DFT results

A substitutional beryllium impurity at the silicon site in zinc-blende CSi (3C polytype, charge -1, spin 1/2, about C3v symmetry, nucleus: C with 4 Si at 1.88 to 1.90 Å, 2.95 Å from the atom with the most spin, mean of 3 alike) was studied in HSE06, where its smallest-magnitude principal component of the carbon-13 HFC tensor equals 9.40 MHz, its A(¹³C) principal value (second largest in magnitude) equals 9.61 MHz, its largest-magnitude principal value of the ¹³C hyperfine tensor equals 24.1 MHz and its core polarisation term of the ¹³C isotropic HFCC equals -5.07 MHz.
Within HSE06, a beryllium-vacancy complex in C in Fd-3m, cubic (charge +1, spin 1/2, about Cs symmetry, nucleus: C with 4 C at 1.52 to 1.56 Å, 3.99 Å from the atom with the most spin, mean of 4 alike) (remark: may not be the lowest state of this charge) is found to have a smallest-magnitude principal component of the carbon-13 HFC tensor of 10.3 MHz, an A(¹³C) principal value (second largest in magnitude) of 11.3 MHz, a largest-magnitude principal value of the ¹³C hyperfine tensor of 16.3 MHz and a core polarisation term of the ¹³C isotropic HFCC of -1.43 MHz.